| Formula | Space group | System | Functional | Result |
|---|---|---|---|---|
| orthorhombic SrCaMgP₂ | Cmc2₁, orthorhombic | - | DFT-HSE06 | a-axis length 4.264 Å; lattice constant b 16.57 Å; cell parameter along the c axis 7.053 Å; ρ 2.853 g/cm3; mean distance to the closest neighbouring atom 2.735 Å; minimum nearest-neighbour distance 2.542 Å |
| Pt5Cu | C2/m | (110) surface, 5.3 Å film | DFT-PBEsol | work function Φ 5.55 eV |